First-principles data

At the r2SCAN+rVV10 with HSE06 band edges level, Fm-3m K2SiF6(111) on Fm-3m CdF2(111) shows a valence offset (film less substrate) of -1.10 eV and a conduction offset (film less substrate) of 3.88 eV. At the r2SCAN level, ReW2C3 (space group P-6m2, No. 187) shows a bulk modulus of 415 GPa. As measured, SiO2 (amorphous, fused silica) has a shear modulus of 32 GPa. As measured, SiO2 (amorphous, silica glass) has a Young's modulus of 76 GPa. According to r2SCAN, SiO2 (space group Pn-3m) has a shear modulus of 147 GPa and a Young's modulus of 380 GPa. According to a dielectric-dependent hybrid with spin–orbit coupling, the interface of β-Al0.25In0.25Ga1.5O3 with β-Al0.25Ga1.75O3 (substrate: β-Al0.5Ga1.5O3(−201)) (remark: this method failed a lab check: barrier for holes) has a hole barrier from the first layer into the second of 0.117 eV. According to r2SCAN+rVV10 with HSE06 band edges, F-43m GaAs(110) on I-42d CuBSe2(101) has a valence offset (film less substrate) of 0.0722 eV and a conduction offset (film less substrate) of -0.967 eV. At the a dielectric-dependent hybrid with spin–orbit coupling level, the interface of β-Ga2O3 with β-Al1.5In0.5O3 (substrate: β-Al0.5Ga1.5O3(010)) (remark: this method failed a lab check: barrier for holes) shows a hole barrier from the first layer into the second of 0.214 eV. According to r2SCAN+rVV10, a MgI2(0001) [P-3m1]/Bi2Se3(0001) [R-3m] junction has a work of separation of 0.235 J/m², a shortest distance across of 4.00 Å and an interface dipole of -0.156 eV. According to r2SCAN, amorphous Ga0.8Zr0.2O1.6 in contact with GaN (remark: a learned potential made the glass) has an insulator density of 4.92 g/cm³ and an insulator's optical permittivity of 3.56. At the r2SCAN+rVV10 level, a Cs2PbCl6(111) [Fm-3m]/Cs2SnCl6(111) [Fm-3m] junction shows a work of separation of 0.321 J/m², a shortest distance across of 3.65 Å and an interface dipole of 0.0408 eV. According to r2SCAN, BeKAs (space group P63/mmc, No. 194) has an electronic permittivity by r2SCAN of 6.10. At the r2SCAN+rVV10 level, a TiIr3(110) [Pm-3m]/ZnF2(110) [P42/mnm] junction (remark: this method failed a lab check: work of separation) shows a work of separation of 1.19 J/m². According to r2SCAN with HSE06 band edges, a film of Na on AlSb(110) (remark: this method failed a lab check: a barrier's change between two contacts on one III–V crystal; this method failed a lab check: a barrier's change between two nitrides or other such compounds on Si or Ge) has an electron barrier of 0.660 eV and a hole barrier of 0.911 eV. According to r2SCAN, the (114) surface of manganese monoboride (MnB) (space group I41/amd, No. 141) has a surface energy of 2.7 J/m². At the r2SCAN+rVV10 with HSE06 band edges level, a ZrMo2(110) [Fd-3m] contact on HgF2(110) [Fm-3m] (remark: this method failed a lab check: a barrier's change between two metals on one substrate) shows an electron barrier of -0.0695 eV and a hole barrier of 2.55 eV. According to an estimate of the branch point (r2SCAN), Tl2Ge2O7 (space group Fd-3m) has a height of the branch point above the valence-band top of 2.40 eV. At the r2SCAN+rVV10 level, a Ti2AlC(0001) [P63/mmc]/Ti3AlC2(0001) [P63/mmc] junction shows a work of separation of 4.70 J/m², a shortest distance across of 2.86 Å and a contact potential of 0.443 eV.